## Cl$_{8}$GaPaTl$_{2}$ (P2/m, No. 10)
r2SCAN+rVV10 results
volume: 33.5 Å³/atom